- hydrogen-terminated silicon (100)-(2×1) with one hydrogen atom at each end of every dimer, band of the bend of SiH bonded to three Si (8 modes per cell) at the reacting site after the step Si-H* + MoOCl4 → Si-MoOCl3* + HCl, lateral cell size 1.2 nm²: r2SCAN+rVV10 (remark: the product may have lower forms) intensity-weighted band center in the harmonic approximation 623 cm^-1, harmonic wavenumber after deuteration (H → D) 458 cm^-1
- gas-phase oxidative-addition pathway from Ru(CH₂CHCHCH₂)(CO)₂ + CH₄ to RuH(CH₂CHCHCH₂)(CH₃)(CO)₂: PW6B95-D3(BJ)//ωB97X-D3(BJ) (remark: the same calculation in ωB97M-V missed its lab check on activation energies) ΔHTS (298 K, singlet, step 2 of 2, vs. separated reactants) 71.3 kJ mol⁻¹
- Ti in P6₃/mmc, unsupported nanowire of diameter 1.03 nm with its axis along [2-1-10], made, 14 atoms per unit cell: DFT-r2SCAN (remark: this method missed its lab check on elements' work functions; magnetic here, unlike the bulk, perhaps spuriously) work function Φ 3.79 eV
- β-Si₃N₄(0001) (6.0 OH/nm², 6.0 NH/nm²), C atom (in C12H33N4Zr; bonded to 3 H and N; C-N 1.44 Å; one of 3 alike) of reacted Zr(NEtMe)4 (turned into C12H33N4Zr (with H from the slab, on O)), coverage 0.67 × 10¹⁴ cm⁻²: r2SCAN ΔSCF on r2SCAN+rVV10 geometries (remark: not checked against measurements; the surface is metastable, as it has a lower form; other products may be lower) ΔEB C 1s relative to Zr(NEtMe)4 in the gas phase, C with 3 H and N neighbours, averaged over 4 atoms -0.06 eV, initial-state part of the C 1s shift (relative to C bonded to 3 H and N in gaseous Zr(NEtMe)4, a mean over 4 such atoms) 1.00 eV, final-state (screening) part of the C 1s shift (relative to C bonded to 3 H and N in gaseous Zr(NEtMe)4, a mean over 4 such atoms) -1.06 eV
- GaInZnO₄ in R3m, potassium dopant on an indium site, ordered approximant, net defect charge -2 e, 1×10²⁶ defects/m³, e-ph scattering omitted: r2SCAN + T-matrix and Boltzmann transport (remark: this method missed its lab check on dopants that give free carriers; the defect's scattering is probably a little low; the real, disordered material conducts heat much less well) mode-averaged phonon-defect scattering rate at ν = 0.5 THz 0.032 ns⁻¹, mode-averaged phonon-defect scattering rate at ν = 1 THz 0.44 ns⁻¹, mode-averaged phonon-defect scattering rate at ν = 1.5 THz 2.0 ns⁻¹, mode-averaged phonon-defect scattering rate at ν = 2 THz 4.8 ns⁻¹, mode-averaged phonon-defect scattering rate at ν = 3 THz 51 ns⁻¹, mode-averaged phonon-defect scattering rate at ν = 4 THz 49 ns⁻¹
- zinc-blende BP in F-43m, Au on B's site: DFT-HSE06 (remark: spin-orbit coupling matters here, and is left out; less sure for a partly filled d or f shell) (0/+) thermodynamic transition level above the valence band edge 0.54 eV, (0/+) thermodynamic transition level below the conduction band edge 1.42 eV, (-/0) thermodynamic transition level above the valence band edge 1.15 eV, (-/0) thermodynamic transition level below the conduction band edge 0.81 eV
- amorphous In-Ga-Zn oxide (In:Ga:Zn = 5:1:6), O atom (bonded to 2 In and 1 Ga; 3.77 Å from the defect) at an O vacancy with one H 2.6 Å away (charge -1; as H on metal; the missing O was bonded to 2 In and 2 Zn; the metals nearest to the vacant site are In at 1.6 Å, In at 1.9 Å, Zn at 2.6 Å, Zn at 2.7 Å and Zn at 2.9 Å): DFT-r2SCAN (remark: such values missed their lab check; a learned potential made the glass; it may ionize in a larger cell; metals trap two of the electrons, and in HSE06 such forms are almost never as stable as charge +1) ¹⁷O quadrupolar coupling constant C_Q -5.53 MHz, quadrupolar asymmetry parameter ηQ 0.86
- amorphous Nb2O5, reaction Nb-O + CH3OH → Nb-OCH3 + H-O of one molecule with one Nb-O bond, at one 2.05 Å bond picked for a low transition state, with the attacked Nb bonded to 6 O, and the leaving O to 2 Nb at an angle of 135° to the bond: r2SCAN on r2SCAN+rVV10 geometries (remark: barely checked against measurements; a learned potential made the glass; probably about 0.2 eV too low, to judge by coupled cluster on molecules; the search is unsure in glasses with a metal; the attacked bond doesn't fully break) E(TS) − E(free molecule) − E(empty glass) 0.61 eV, activation energy relative to the molecule's lowest-energy state next to the bond 1.06 eV
- bare, unpassivated (100) MgO, surface Mg atom (bonded to 5 O, and to F of the adsorbate; level with the adsorbate-free surface's top heavy atom; one of 3 alike) beside intact adsorbed hexafluorobutadiene, coverage 0.71 × 10¹⁴ cm⁻²: r2SCAN ΔSCF on r2SCAN+rVV10 geometries (remark: its lab check passed, but had no case like this; at best metastable, as a reacted form is lower) EB(Mg 2p3/2) − EB(substrate Mg 2p3/2) 0.92 eV, Mg 2p3/2 initial-state shift vs. the substrate line 0.67 eV, final-state term of ΔEB(Mg 2p3/2) relative to the substrate peak 0.25 eV
- HfS₂ monolayer on a polar CuGaP₂Se₆ monolayer, √3×√3 on 1×1 cells, rotated by 30°, the polar layer strained to fit: r2SCAN+rVV10 (remark: not checked against measurements) ε_biax(CuGaP₂Se₆ layer) -0.55 %, absolute electrostatic potential step across an isolated CuGaP₂Se₆ layer on this lattice 0.362 V, ε_biax(HfS₂ layer) 0.00 %
- the aqueous cleavage of the Si-N bond of Si(NH2)2(OH)-NH2 (a cluster model of silicon nitride) by two HF, 3 further explicit waters, etchant at 1 mol/L, its parts already together, associative path: ωB97M-V/SMD//B3LYP-D4 (remark: this method missed its lab check; ωB97M-V's Si-N barriers are far below those from measured etch rates) overall free-energy barrier ΔG‡ (25 °C, largest climb from the reactants or any earlier minimum) 47.6 kJ mol⁻¹, log10(k_Eyring/s⁻¹) per bond at 25 °C with 1 mol/L pre-associated etchant 4.5
- α-Al₂O₃(1-102) (hydroxylated, terminal OH: 4.1 nm⁻², bridging OH: 4.1 nm⁻²), band of the bend of OH bonded to three Al (the 2nd highest in wavenumber of 4 such; one mode per cell) at the reacting site after the step O-H* + SiMe3(NMe2) → O-SiMe3* + HNMe2, lateral cell size 1.2 nm²: r2SCAN+rVV10 (remark: not checked against measurements; the product may have lower forms) absolute IR intensity A per cell (E-field perpendicular to the surface) 0.7 km/mol